crystal; symmetry; case; method; calculated band-gap energy [eV]
C3Ge4Si5; P3m1, No. 156; +0.8% biaxial strain in the (0001) plane; r2SCAN-L; 0.0
InAlO3 (indium aluminum oxide); R3c, No. 161; -3% biaxial strain in the (10-10) plane, other dimensions held; GW (G0W0@HSE06); 5.1